DFT results

CaHg3As6O18Br2(001) surface (space group P-1); r2SCAN+rVV10; ionization potential 7.8 eV
VSCl(100) surface (space group C2/m); r2SCAN+rVV10; ionization potential 5.8 eV